Relaxed structures from a DFT study of W on Mg's site in MgZnSe2 (P-4m2)

They can include metastable forms and reference structures, such as a clean host or a free molecule. Learned potentials proposed many of the starting structures, and made any amorphous part.

A periodic cell (Mg23Se48WZn24, charge +2, atomic moments summing to 1.7 μB), relaxed in r2SCAN+rVV10:
96
Lattice="0 8.1612 11.6317 8.1612 -12.2419 0 8.1612 12.2419 0" pbc="T T T"
Mg 8.156 -4.087 0.004
Mg 4.116 0.004 0.043
Mg 8.16 0.008 0.003
Mg 12.202 0.008 0.044
W 16.318 0.001 0.005
Mg 4.102 4.102 0.001
Mg 8.159 4.1 0.009
Mg 12.217 4.104 -0.001
Se 8.159 -10.304 1.478
Se 8.161 -6.148 1.523
Se 4.102 -2.047 1.511
Se 8.161 -2.041 1.518
Se 12.221 -2.046 1.511
Se 4.101 2.053 1.518
Se 8.16 2.055 1.527
Se 12.221 2.057 1.518
Se 4.081 6.126 1.529
Se 12.24 6.126 1.532
Se 8.159 6.16 1.528
Se 8.158 10.304 1.469
Zn 6.119 -6.118 2.893
Zn 10.204 -6.117 2.891
Zn 6.147 -2.036 2.918
Zn 10.176 -2.036 2.917
Zn 6.144 2.05 2.929
Zn 10.176 2.052 2.928
Zn 6.116 6.122 2.901
Zn 10.203 6.125 2.9
Zn 6.006 10.22 2.949
Zn 10.313 10.225 2.944
Zn 2.154 2.016 2.955
Zn 14.166 2.019 2.959
Se 6.115 -4.085 4.279
Se 10.207 -4.085 4.279
Se 2.036 -0.005 4.308
Se 6.112 -0.001 4.29
Se 10.208 0.001 4.289
Se 14.28 -0.006 4.308
Se 2.025 4.068 4.261
Se 6.112 4.098 4.291
Se 10.203 4.1 4.29
Se 14.293 4.069 4.265
Se 6.131 8.182 4.271
Se 10.184 8.187 4.266
Mg 8.161 -4.074 5.782
Mg 4.102 0.001 5.842
Mg 8.16 0.026 5.798
Mg 12.216 -0.002 5.843
Mg 4.07 4.085 5.812
Mg 8.158 4.091 5.816
Mg 12.243 4.084 5.811
Mg 4.075 8.168 5.807
Mg 8.158 8.174 5.823
Mg 12.241 8.172 5.8
Mg 8.157 12.242 5.848
Mg 8.16 16.298 5.799
Se 8.162 -6.116 7.32
Se 8.165 -2.041 7.329
Se 8.16 2.043 7.338
Se 12.243 2.049 7.342
Se 4.074 2.05 7.342
Se 8.16 6.132 7.342
Se 8.159 14.292 7.345
Se 4.061 6.138 7.358
Se 12.253 6.142 7.351
Se 4.071 10.185 7.374
Se 8.162 10.203 7.356
Se 12.252 10.186 7.371
Zn 6.144 -1.92 8.675
Zn 10.183 -1.919 8.682
Zn 6.122 2.068 8.704
Zn 10.197 2.07 8.704
Zn 2.018 6.015 8.678
Zn 14.298 6.01 8.662
Zn 6.126 6.119 8.726
Zn 10.193 6.121 8.729
Zn 6.13 10.207 8.746
Zn 10.194 10.209 8.744
Zn 6.116 14.262 8.711
Zn 10.202 14.264 8.712
Se 6.106 0.024 10.115
Se 10.214 0.027 10.117
Se 2.05 4.067 10.115
Se 6.126 4.085 10.101
Se 10.19 4.086 10.102
Se 14.263 4.07 10.11
Se 6.101 8.16 10.108
Se 10.219 8.162 10.108
Se 6.127 12.247 10.108
Se 10.192 12.248 10.108
Se 1.927 8.164 10.167
Se 14.388 8.163 10.16
Mg 8.159 0.034 11.585
Mg 4.103 4.065 11.627
Mg 12.212 4.067 11.626
Mg 8.155 16.292 11.578

A periodic cell (Mg23Se48WZn24, atomic moments summing to 1.6 μB), relaxed in r2SCAN+rVV10 with forces of up to 0.14 eV/Å left:
96
Lattice="0 8.1612 11.6317 8.1612 -12.2419 0 8.1612 12.2419 0" pbc="T T T"
Mg 8.167 -8.236 0.009
Mg 4.074 -4.076 0.004
Mg 8.162 -4.105 0.011
Mg 12.243 -4.074 0
Mg 4.008 0.007 0.017
Mg 12.241 0.007 0.012
Mg 4.074 4.082 -0.001
Mg 8.16 4.113 0.001
Se 8.165 -6.168 1.516
Se 4.084 -2.038 1.532
Se 8.168 -2.043 1.517
Se 12.266 -2.034 1.528
Se 4.1 2.048 1.532
Se 12.263 2.044 1.527
Se 8.173 2.056 1.512
Se 4.083 6.125 1.522
Se 12.242 6.117 1.522
Se 8.158 6.179 1.502
Se 8.192 10.323 1.526
Se 8.222 -10.31 1.555
Zn 6.124 -6.129 2.899
Zn 10.204 -6.121 2.904
Zn 6.129 -2.034 2.9
Zn 10.213 -2.032 2.894
Zn 2.085 2.044 2.948
Zn 10.212 2.048 2.893
Zn 14.305 2.026 2.912
Zn 6.138 2.054 2.902
Zn 6.127 6.129 2.898
Zn 10.194 6.128 2.893
Zn 6.146 10.227 2.929
Zn 10.225 10.218 2.941
Se 6.119 -4.085 4.277
Se 10.208 -4.075 4.276
Se 2.048 0.004 4.326
Se 6.128 0.009 4.283
Se 10.209 0.008 4.276
Se 14.283 0.011 4.319
Se 2.056 4.099 4.308
Se 6.122 4.096 4.292
Se 10.19 4.085 4.274
Se 14.296 4.072 4.283
Se 6.128 8.169 4.285
Se 10.188 8.157 4.291
Mg 8.162 -4.077 5.79
Mg 4.095 0.015 5.824
Mg 8.17 0.012 5.8
Mg 12.232 -0.003 5.825
Mg 0.009 4.074 5.811
Mg 4.088 4.1 5.836
Mg 8.161 4.087 5.815
Mg 12.236 4.052 5.783
Mg 4.083 8.166 5.806
Mg 8.155 8.159 5.827
Mg 12.238 8.155 5.801
Mg 8.162 12.241 5.838
Se 8.177 -6.118 7.308
Se 8.174 -2.037 7.317
Se 8.164 2.044 7.337
Se 12.24 2.038 7.342
Se 8.146 6.119 7.35
Se 12.203 6.092 7.295
Se 4.072 10.196 7.347
Se 12.222 10.201 7.324
Se 4.09 2.051 7.352
Se 4.072 6.143 7.356
Se 8.152 10.196 7.356
Se 8.164 14.287 7.351
Zn 14.273 6.04 8.617
Zn 10.197 -2.058 8.737
Zn 6.124 -1.986 8.65
Zn 6.131 2.045 8.732
Zn 10.2 2.04 8.726
Zn 2.023 6.147 8.736
Zn 6.108 6.127 8.741
Zn 10.192 6.114 8.722
Zn 6.108 10.193 8.738
Zn 10.195 10.198 8.735
Zn 6.12 14.276 8.725
Zn 10.204 14.289 8.73
Se 14.185 8.124 9.95
Se 6.131 -0.007 10.104
Se 10.197 -0.002 10.104
Se 2.041 4.095 10.104
Se 6.122 4.08 10.117
Se 10.199 4.079 10.111
Se 14.278 4.081 10.097
Se 6.074 8.161 10.13
Se 10.197 8.153 10.113
Se 6.119 12.241 10.109
Se 10.203 12.245 10.108
Se 1.902 8.165 10.169
Mg 8.139 8.165 11.626
W 16.079 8.188 11.562
Mg 12.248 12.237 11.627
Mg 8.161 16.415 11.62

A periodic cell (Mg23Se48WZn24, charge -2, atomic moments summing to 3.2 μB), relaxed in r2SCAN+rVV10:
96
Lattice="0 8.1612 11.6317 8.1612 -12.2419 0 8.1612 12.2419 0" pbc="T T T"
Mg 4.038 -4.063 0.014
Mg 8.138 -4.114 0.021
Mg 4.046 4.082 0
Mg 12.2 4.1 0.014
Mg 8.121 8.249 0.015
Mg 12.503 0.062 0.083
W 15.878 0.389 0.106
Se 8.116 -6.187 1.476
Se 12.236 -2.063 1.535
Se 4.054 -2.014 1.527
Se 8.145 -2.037 1.514
Se 4.15 2.046 1.532
Se 8.114 2.056 1.513
Se 4.056 6.121 1.525
Se 12.223 6.149 1.536
Se 8.123 6.153 1.507
Se 8.137 10.319 1.474
Se 12.068 2.124 1.556
Se 8.369 -10.056 1.799
Zn 14.263 0.958 2.033
Zn 10.135 -6.142 2.878
Zn 6.105 -2.032 2.897
Zn 10.197 -2.041 2.894
Zn 6.138 2.042 2.939
Zn 10.112 2.077 2.936
Zn 6.096 6.096 2.915
Zn 10.171 6.131 2.892
Zn 6.153 10.144 2.914
Zn 10.134 10.217 2.875
Zn 6.119 -6.194 2.97
Zn 2.226 2.069 3.038
Se 14.24 4.022 4.233
Se 6.095 -4.067 4.277
Se 10.165 -4.085 4.277
Se 2.075 -0.027 4.33
Se 6.121 -0.001 4.309
Se 10.176 0.005 4.287
Se 6.103 4.082 4.332
Se 10.131 4.118 4.314
Se 6.098 8.103 4.321
Se 10.162 8.169 4.283
Se 6.094 12.163 4.314
Se 2.085 4.145 4.371
Mg 12.258 4.072 5.721
Mg 16.234 4.079 5.72
Mg 8.123 -4.087 5.814
Mg 8.163 0.014 5.829
Mg 12.221 -0.005 5.809
Mg 4.038 8.166 5.817
Mg 8.143 8.166 5.83
Mg 12.214 8.157 5.798
Mg 8.15 12.251 5.786
Mg 4.09 0.007 5.851
Mg 8.135 4.118 5.866
Mg 4.084 4.151 5.899
Se 8.166 -6.157 7.294
Se 8.165 -2.032 7.322
Se 12.217 2.058 7.315
Se 12.153 6.086 7.275
Se 12.215 10.199 7.329
Se 8.135 14.299 7.31
Se 4.061 2.066 7.358
Se 8.133 2.057 7.358
Se 4.029 6.181 7.421
Se 8.137 6.153 7.393
Se 4.046 10.196 7.355
Se 8.162 10.208 7.35
Zn 14.234 6.013 8.575
Zn 6.124 -2.053 8.705
Zn 10.197 2.045 8.719
Zn 6.107 10.198 8.707
Zn 6.101 14.276 8.699
Zn 10.153 14.311 8.714
Zn 10.168 -2.086 8.776
Zn 6.092 2.046 8.757
Zn 1.947 6.208 8.804
Zn 6.087 6.162 8.756
Zn 10.2 6.167 8.763
Zn 10.202 10.168 8.756
Se 14.228 8.058 9.864
Se 6.074 -0.008 10.097
Se 10.182 0.006 10.092
Se 1.998 4.101 10.113
Se 6.091 4.102 10.124
Se 10.174 4.089 10.105
Se 14.255 4.065 10.088
Se 6.086 8.19 10.145
Se 6.094 12.243 10.094
Se 10.169 12.262 10.085
Se 1.825 8.197 10.231
Se 10.288 8.165 10.181
Mg 8.126 -0.213 11.613
Mg 12.217 4.087 11.626
Mg 3.966 8.182 11.619
Mg 8.183 8.172 11.619
Mg 8.138 12.264 11.623

A periodic cell (Mg23Se48WZn24, charge -1, atomic moments summing to 2.5 μB), relaxed in r2SCAN+rVV10:
96
Lattice="0 8.1612 11.6317 8.1612 -12.2419 0 8.1612 12.2419 0" pbc="T T T"
Mg 8.183 -8.187 0.025
Mg 4.041 -4.071 0.012
Mg 8.139 -4.089 0.015
Mg 12.214 4.098 0.013
Mg 12.391 0.014 0.06
W 15.8 0.074 0.126
Se 8.126 -6.128 1.538
Se 12.205 -2.088 1.536
Se 4.058 -2.01 1.512
Se 8.135 -2.025 1.514
Se 4.139 2.04 1.498
Se 8.121 2.065 1.5
Se 12.087 2.091 1.527
Se 4.061 6.112 1.509
Se 12.225 6.143 1.538
Se 8.124 6.177 1.5
Se 8.364 -10.2 1.564
Se 8.149 10.289 1.558
Zn 14.226 0.889 2.01
Zn 10.176 -6.13 2.894
Zn 10.174 -2.054 2.902
Zn 6.101 -2.026 2.896
Zn 6.129 2.039 2.911
Zn 2.176 2.066 2.949
Zn 10.123 2.066 2.92
Zn 6.093 6.087 2.898
Zn 10.172 6.128 2.889
Zn 10.216 10.238 2.931
Zn 6.091 -6.19 3.002
Zn 6.081 10.14 2.952
Se 14.251 3.985 4.191
Se 6.09 -4.057 4.282
Se 10.178 -4.086 4.293
Se 14.24 -0.066 4.31
Se 2.052 0.019 4.322
Se 6.109 0.004 4.297
Se 10.176 -0.001 4.281
Se 2.05 4.107 4.317
Se 6.093 4.072 4.309
Se 10.141 4.109 4.297
Se 6.093 8.093 4.317
Se 10.163 8.176 4.285
Mg 12.276 4.073 5.705
Mg 16.222 4.071 5.708
Mg 8.124 -4.085 5.799
Mg 4.08 0.016 5.84
Mg 8.156 0.016 5.809
Mg 12.206 -0.008 5.817
Mg 8.129 4.105 5.841
Mg 4.047 8.165 5.83
Mg 8.14 8.165 5.829
Mg 12.214 8.161 5.801
Mg 8.133 12.249 5.794
Mg 4.06 4.117 5.863
Se 8.176 -6.152 7.275
Se 8.17 -2.034 7.314
Se 8.138 2.048 7.348
Se 12.223 2.06 7.307
Se 12.164 6.087 7.274
Se 8.148 10.208 7.347
Se 12.203 10.203 7.336
Se 8.136 14.301 7.31
Se 4.064 2.055 7.366
Se 8.131 6.14 7.372
Se 4.034 6.154 7.392
Se 4.035 10.194 7.367
Zn 14.26 6.007 8.536
Zn 6.121 -1.973 8.645
Zn 6.106 2.045 8.748
Zn 10.202 2.045 8.701
Zn 6.087 6.144 8.746
Zn 10.183 6.148 8.745
Zn 6.101 10.197 8.716
Zn 6.1 14.279 8.692
Zn 10.153 14.303 8.713
Zn 10.164 -2.094 8.78
Zn 1.973 6.19 8.769
Zn 10.178 10.181 8.761
Se 14.172 8.096 9.85
Se 6.12 -0.01 10.126
Se 10.191 0.004 10.084
Se 2.008 4.104 10.104
Se 6.093 4.091 10.122
Se 10.167 4.08 10.096
Se 14.251 4.086 10.077
Se 6.059 8.178 10.131
Se 6.106 12.251 10.088
Se 10.179 12.261 10.094
Se 1.781 8.163 10.218
Se 10.243 8.155 10.156
Mg 12.208 4.071 11.612
Mg 3.939 8.177 11.596
Mg 8.148 8.179 11.613
Mg 4.063 12.24 11.611
Mg 8.141 12.28 11.62
Mg 8.123 16.408 11.613

A periodic cell (Mg23Se48WZn24, charge +1, atomic moments summing to 2.5 μB), relaxed in r2SCAN+rVV10:
96
Lattice="0 8.1612 11.6317 8.1612 -12.2419 0 8.1612 12.2419 0" pbc="T T T"
Mg 8.162 -8.229 0.006
Mg 4.078 -4.08 0.003
Mg 8.158 -4.107 0.014
Mg 12.235 -4.082 -0.001
Mg 4.006 0.002 0.005
W 16.299 0.013 0.007
Mg 4.081 4.083 0.003
Mg 8.16 4.116 0.007
Mg 12.243 4.083 -0.001
Se 8.162 -6.177 1.519
Se 4.064 -2.032 1.524
Se 8.161 -2.045 1.512
Se 12.256 -2.03 1.516
Se 4.07 2.037 1.524
Se 12.259 2.033 1.518
Se 8.163 2.057 1.511
Se 4.084 6.123 1.522
Se 12.238 6.121 1.522
Se 8.16 6.184 1.513
Se 8.172 -10.313 1.61
Se 8.166 10.326 1.592
Zn 6.118 -6.12 2.892
Zn 10.206 -6.12 2.893
Zn 6.125 -2.028 2.892
Zn 10.197 -2.027 2.89
Zn 6.13 2.048 2.896
Zn 10.199 2.046 2.892
Zn 6.123 6.124 2.897
Zn 10.198 6.124 2.897
Zn 2.119 2.021 2.996
Zn 14.214 2.016 2.989
Zn 6.054 10.226 2.978
Zn 10.269 10.228 2.99
Se 6.108 -4.077 4.265
Se 10.212 -4.076 4.263
Se 6.112 0.008 4.276
Se 10.212 0.008 4.273
Se 2.051 4.088 4.293
Se 6.124 4.088 4.28
Se 10.196 4.085 4.277
Se 14.276 4.083 4.287
Se 6.127 8.164 4.29
Se 10.189 8.162 4.293
Se 2.051 0 4.364
Se 14.269 -0.003 4.358
Mg 8.16 -4.073 5.761
Mg 8.162 0.041 5.777
Mg 4.097 4.081 5.823
Mg 8.16 4.087 5.817
Mg 12.225 4.072 5.813
Mg 4.074 8.163 5.805
Mg 8.156 8.161 5.835
Mg 12.244 8.158 5.806
Mg 8.161 16.286 5.793
Mg 4.116 0.01 5.856
Mg 12.205 0.003 5.854
Mg 8.158 12.233 5.876
Se 8.16 -6.128 7.275
Se 8.161 -2.023 7.279
Se 8.162 2.044 7.345
Se 4.085 6.131 7.345
Se 12.228 6.12 7.337
Se 12.237 2.048 7.362
Se 4.088 2.053 7.367
Se 8.156 6.121 7.357
Se 4.073 10.187 7.359
Se 8.154 10.185 7.375
Se 12.234 10.187 7.352
Se 8.162 14.29 7.363
Zn 6.142 -1.974 8.646
Zn 14.298 6.044 8.634
Zn 2.017 6.055 8.645
Zn 10.169 -1.979 8.666
Zn 6.134 2.047 8.738
Zn 10.193 2.046 8.733
Zn 6.122 6.12 8.744
Zn 10.192 6.117 8.74
Zn 10.196 10.199 8.749
Zn 6.119 14.278 8.736
Zn 10.204 14.281 8.738
Zn 6.112 10.197 8.752
Se 14.39 8.152 10.028
Se 6.131 -0.016 10.11
Se 10.195 -0.011 10.114
Se 2.033 4.098 10.111
Se 6.121 4.08 10.12
Se 10.195 4.078 10.117
Se 14.283 4.097 10.109
Se 1.905 8.153 10.054
Se 6.07 8.158 10.132
Se 10.231 8.156 10.125
Se 6.118 12.245 10.116
Se 10.203 12.245 10.114
Mg 8.152 8.166 11.627
Mg 12.295 8.163 11.622
Mg 8.157 16.399 11.63

A periodic cell (Mg23Se48WZn24, charge +3, atomic moments summing to 0.9 μB), relaxed in r2SCAN+rVV10:
96
Lattice="0 8.1612 11.6317 8.1612 -12.2419 0 8.1612 12.2419 0" pbc="T T T"
Mg 8.159 -4.103 0.005
W 16.316 0.005 0.001
Mg 8.162 4.115 0.021
Mg 4.139 0.005 0.06
Mg 12.189 0.004 0.055
Se 8.159 -10.368 1.483
Se 8.162 -6.169 1.527
Se 4.117 -2.05 1.505
Se 12.212 -2.051 1.503
Se 8.165 -2.045 1.506
Se 4.122 2.06 1.507
Se 8.162 2.052 1.518
Se 12.201 2.06 1.504
Se 4.085 6.13 1.529
Se 12.238 6.129 1.53
Se 8.162 6.182 1.539
Se 8.167 10.372 1.474
Zn 6.114 -6.114 2.884
Zn 10.21 -6.113 2.884
Zn 6.166 -2.032 2.915
Zn 10.165 -2.034 2.916
Zn 6.163 2.056 2.933
Zn 10.162 2.055 2.931
Zn 6.115 6.12 2.901
Zn 10.208 6.12 2.902
Zn 2.236 2.027 2.997
Zn 14.084 2.026 2.996
Zn 5.939 10.219 2.994
Zn 10.391 10.221 2.997
Se 6.12 -4.084 4.269
Se 10.208 -4.084 4.27
Se 2.032 0.002 4.314
Se 6.113 0.001 4.285
Se 10.214 0 4.284
Se 14.29 0.001 4.312
Se 2.026 4.077 4.264
Se 6.118 4.099 4.294
Se 10.2 4.098 4.293
Se 14.293 4.076 4.265
Se 6.141 8.178 4.275
Se 10.182 8.181 4.274
Mg 8.163 -4.076 5.76
Mg 4.106 -0.002 5.844
Mg 8.164 0.024 5.783
Mg 12.217 -0.008 5.845
Mg 4.076 4.09 5.81
Mg 8.159 4.091 5.818
Mg 12.24 4.089 5.808
Mg 4.076 8.166 5.792
Mg 8.161 8.179 5.832
Mg 12.25 8.17 5.789
Mg 8.16 16.294 5.799
Mg 8.159 12.246 5.869
Se 8.162 -6.109 7.315
Se 8.165 -2.049 7.32
Se 8.163 2.036 7.328
Se 12.243 2.048 7.331
Se 4.08 2.051 7.334
Se 8.161 6.134 7.336
Se 12.239 6.148 7.345
Se 4.076 6.146 7.351
Se 4.082 10.174 7.368
Se 8.163 10.201 7.36
Se 12.246 10.178 7.366
Se 8.161 14.298 7.354
Zn 6.136 -1.841 8.628
Zn 10.192 -1.847 8.63
Zn 2.032 5.943 8.629
Zn 14.285 5.929 8.608
Zn 6.128 2.083 8.692
Zn 10.198 2.081 8.691
Zn 6.137 6.112 8.727
Zn 10.181 6.113 8.732
Zn 6.139 10.211 8.75
Zn 10.19 10.213 8.748
Zn 6.11 14.249 8.705
Zn 10.21 14.251 8.706
Se 6.104 0.042 10.119
Se 10.224 0.04 10.117
Se 2.058 4.054 10.119
Se 6.133 4.083 10.099
Se 10.185 4.082 10.098
Se 14.259 4.056 10.115
Se 6.095 8.158 10.098
Se 10.23 8.16 10.098
Se 14.456 8.171 10.147
Se 6.136 12.246 10.11
Se 10.189 12.247 10.11
Se 1.869 8.161 10.162
Mg 8.164 0.041 11.56
Mg 4.114 4.06 11.625
Mg 12.203 4.06 11.623
Mg 8.162 8.168 11.623
Mg 4.114 12.275 11.63
Mg 12.211 12.277 11.629
Mg 8.157 16.282 11.558

A periodic cell (Mg11Se24WZn12, charge -2, atomic moments summing to 3.1 μB), relaxed in r2SCAN+rVV10 with forces of up to 0.13 eV/Å left:
48
Lattice="-4.0806 -8.1612 -5.8158 4.0806 -8.1612 5.8158 -8.1612 4.0806 5.8158" pbc="T T T"
Zn -6.076 -6.149 -3.069
Zn -1.985 -10.235 -2.799
Se -2.055 -4.126 -1.607
Se -1.991 -12.301 -1.483
Se -6.102 -8.11 -1.49
Se -1.963 -8.136 -1.507
Se -6.097 -4.119 -1.545
Mg -8.17 -8.129 -0.015
Mg -4.028 -8.129 -0.034
Mg -8.205 -4.093 -0.037
Mg -4.047 -4.092 -0.044
Mg -4.026 -12.342 0.086
Se 0.063 -14.517 1.406
Se -0.04 -10.25 1.447
Se -0.019 -5.987 1.441
Se -4.019 -10.169 1.458
Se -8.153 -6.108 1.543
Se -4.055 -6.108 1.532
Se -8.098 -2.074 1.511
Se -4.003 -2.065 1.497
Se -0.011 -2.074 1.808
Zn -6.078 -10.076 2.83
Zn -10.202 -2.09 2.823
Zn -2.023 -10.228 2.913
Zn 1.984 -10.207 2.853
Zn -6.108 -6.095 2.916
Zn -1.99 -6.121 2.902
Zn 2.002 -6.125 2.86
Zn -6.048 -2.091 2.879
Zn -2.084 -2.048 3.05
Se -5.992 -12.04 4.153
Se 2.088 -8.157 4.211
Se -1.947 -8.175 4.287
Se -6.07 -8.109 4.292
Se -6.072 -4.09 4.314
Se -6.072 -0.142 4.281
Se -2.021 -4.132 4.376
Mg -8.151 0.309 5.725
W -7.986 3.614 5.679
Mg -8.101 -8.309 5.832
Mg -4.002 -8.201 5.799
Mg 0.146 -8.103 5.849
Mg -4.052 -4.098 5.888
Mg -8.114 -4.028 5.854
Se -4.129 -6.178 7.306
Se -4.076 -2.001 7.325
Se -0.015 -6.162 7.408
Zn -3.169 -6.122 9.598

A periodic cell (Mg11Se24WZn12, charge -1, atomic moments summing to 2.5 μB), relaxed in r2SCAN+rVV10 with forces of up to 0.14 eV/Å left:
48
Lattice="-4.0806 -8.1612 -5.8158 4.0806 -8.1612 5.8158 -8.1612 4.0806 5.8158" pbc="T T T"
Zn -2.102 -6.178 -2.904
Zn -6.079 -6.133 -2.935
Zn -2.009 -10.186 -2.811
Se -2.123 -4.107 -1.551
Se -2.033 -12.294 -1.531
Se -6.121 -8.14 -1.489
Se -6.172 -4.1 -1.498
Se -2.029 -8.161 -1.444
Mg -0.075 -3.817 -0.069
Mg -4.061 -12.252 0.022
Mg -4.093 -8.171 0.049
Mg -8.175 -8.116 -0.011
Mg -8.284 -4.083 -0.017
Mg -4.126 -4.087 0.03
Mg 0.014 -8.175 0.064
Se -0.086 -5.979 1.37
Se 0 -14.529 1.467
Se -0.012 -10.321 1.467
Se -8.188 -2.056 1.536
Se -4.062 -10.219 1.566
Se -8.168 -6.102 1.55
Se -4.071 -6.126 1.569
Se -4.088 -2.059 1.574
Se 0.054 -1.979 1.671
Zn -1.988 -10.199 2.946
Zn -6.123 -6.126 2.931
Zn -1.985 -6.145 2.937
Zn -6.147 -2.023 2.924
Zn -2.024 -2.024 2.937
Zn -6.113 -10.262 2.965
Se 1.867 -8.07 3.888
Se -6.104 -8.183 4.301
Se -1.904 -8.173 4.348
Se -6.129 -4.077 4.316
Se -2.021 -4.094 4.315
Se -6.143 0.03 4.298
Se -6.343 -12.237 4.397
W 3.517 -8.384 5.715
Mg -8.159 -8.354 5.814
Mg -4.015 -8.206 5.782
Mg -4.071 -4.095 5.815
Mg 0.286 -8.169 5.892
Se -4.044 -6.162 7.301
Se -4.021 -2.012 7.283
Se -0.004 -6.109 7.38
Zn -6.153 -1.892 8.486
Zn -6.083 -6.204 8.669
Zn -2.06 -6.049 8.777

A periodic cell (Mg11Se24WZn12, charge +4), relaxed in HSE06:
48
Lattice="-4.0806 -8.1612 -5.8158 4.0806 -8.1612 5.8158 -8.1612 4.0806 5.8158" pbc="T T T"
Zn -6.4 -6.154 -2.739
Se -2.102 -12.193 -1.504
Se -6.077 -8.188 -1.521
Se -2.047 -8.175 -1.478
Se -6.17 -4.091 -1.535
Se -2.116 -4.148 -1.526
Mg -4.154 -12.164 0.008
Mg -4.153 -4.155 0.011
W -0.008 -0.007 0.007
Mg -4.073 -8.176 0.062
Mg -8.093 -4.082 0.111
Se -0.021 -14.466 1.418
Se 0.013 -1.886 1.397
Se -0.025 -10.225 1.538
Se -8.101 -6.165 1.496
Se -4.069 -6.143 1.537
Se 0.006 -6.098 1.522
Se -4.122 -2.069 1.453
Se -8.132 -1.985 1.473
Se -4.075 -10.207 1.584
Zn -6.123 -9.879 2.78
Zn -6.072 -6.083 2.919
Zn -2.046 -6.114 2.892
Zn -6.121 -2.079 2.891
Zn -2.042 -10.183 2.955
Zn -9.92 -6.079 3.034
Zn -9.934 -2.106 3.031
Zn -2.315 -2.037 3.01
Se -2.024 -4.069 4.244
Se -1.943 -8.136 4.274
Se -6.139 -4.069 4.286
Se -6.1 -0.053 4.314
Se -6.31 -12.237 4.43
Se 2.237 -8.174 4.399
Se -6.102 -8.096 4.355
Mg -8.183 -8.095 5.739
Mg -4.079 -4.069 5.73
Mg -8.188 -0.083 5.704
Mg -3.994 -8.121 5.757
Mg -8.123 -4.086 5.841
Mg -4.049 -0.035 5.805
Mg -0.039 -8.139 5.904
Se -4.081 -6.079 7.299
Se -0.056 -6.057 7.328
Se -4.051 -2.08 7.329
Zn -6.109 -6.44 8.512
Zn -6.093 -1.732 8.522
Zn -2.093 -6.398 8.59

A periodic cell (Mg11Se24WZn12, charge +3, net moment 1 μB), relaxed in HSE06:
48
Lattice="-4.0806 -8.1612 -5.8158 4.0806 -8.1612 5.8158 -8.1612 4.0806 5.8158" pbc="T T T"
Zn -6.303 -6.159 -2.82
Se -6.164 -4.101 -1.552
Se -2.072 -12.195 -1.514
Se -6.089 -8.186 -1.53
Se -2.038 -8.171 -1.494
Se -2.094 -4.143 -1.536
Mg -4.126 -12.182 -0.002
Mg -4.076 -8.176 0.041
Mg -4.137 -4.138 -0.005
Mg -8.117 -4.088 0.066
Se 0.008 -1.894 1.439
Se -0.008 -14.448 1.458
Se 0.002 -10.221 1.54
Se -8.11 -6.151 1.494
Se -4.063 -6.137 1.524
Se 0.027 -6.097 1.528
Se -4.108 -2.063 1.458
Se -8.133 -2.01 1.473
Se -4.082 -10.209 1.57
Zn -6.126 -10.001 2.847
Zn -2.037 -10.192 2.93
Zn -6.076 -6.093 2.91
Zn -2.035 -6.11 2.887
Zn -6.116 -2.07 2.889
Zn -2.214 -2.032 2.944
Zn -10.004 -6.08 2.972
Zn -10.024 -2.101 2.961
Se -2.018 -4.06 4.242
Se -6.287 -12.236 4.346
Se 2.219 -8.167 4.329
Se -6.091 -8.112 4.333
Se -1.951 -8.143 4.268
Se -6.127 -4.072 4.283
Se -6.102 -0.038 4.298
Mg -8.158 -8.104 5.75
Mg -4.069 -4.067 5.746
Mg -8.175 -0.069 5.719
Mg -4.001 -8.135 5.77
Mg -8.124 -4.08 5.831
Mg -4.058 -0.024 5.801
Mg -0.02 -8.143 5.879
Se -4.072 -6.091 7.299
Se -0.047 -6.071 7.325
Se -4.05 -2.064 7.326
Zn -6.089 -6.326 8.599
Zn -6.077 -1.846 8.611
Zn -2.084 -6.29 8.651
W -4.082 -4.085 11.623

A periodic cell (Mg11Se24WZn12, charge +2, net moment 2 μB), relaxed in HSE06:
48
Lattice="-4.0806 -8.1612 -5.8158 4.0806 -8.1612 5.8158 -8.1612 4.0806 5.8158" pbc="T T T"
Zn -6.225 -6.152 -2.859
Se -2.069 -12.202 -1.527
Se -6.106 -8.176 -1.526
Se -2.045 -8.168 -1.503
Se -6.148 -4.102 -1.546
Se -2.078 -4.12 -1.539
Mg -4.113 -12.206 0.001
Mg -4.087 -8.177 0.032
Mg -8.135 -4.092 0.041
Mg -4.119 -4.119 -0.005
W -0.005 -0.002 0
Se -0.005 -1.956 1.45
Se -0.013 -14.374 1.459
Se -8.135 -6.142 1.508
Se -4.072 -6.133 1.525
Se 0.021 -6.11 1.537
Se -4.1 -2.057 1.484
Se -8.147 -2.029 1.496
Se -4.094 -10.213 1.566
Se 0.004 -10.211 1.554
Zn -2.047 -10.194 2.931
Zn -6.14 -10.085 2.883
Zn -10.095 -6.083 2.931
Zn -6.097 -6.106 2.912
Zn -2.04 -6.115 2.897
Zn -10.099 -2.084 2.935
Zn -6.118 -2.062 2.898
Zn -2.151 -2.026 2.928
Se 2.14 -8.155 4.343
Se -6.107 -8.134 4.32
Se -1.989 -8.148 4.284
Se -6.126 -4.077 4.289
Se -2.023 -4.061 4.253
Se -6.114 -0.024 4.294
Se -6.225 -12.243 4.352
Mg -4.036 -8.152 5.793
Mg -8.167 -8.115 5.773
Mg -8.141 -4.084 5.83
Mg -4.069 -4.071 5.768
Mg -8.174 -0.048 5.755
Mg -4.072 -0.014 5.806
Mg -0.02 -8.147 5.866
Se -4.077 -6.103 7.313
Se -0.036 -6.086 7.343
Se -4.065 -2.054 7.33
Zn -6.087 -6.227 8.663
Zn -2.08 -6.222 8.686
Zn -6.087 -1.925 8.663
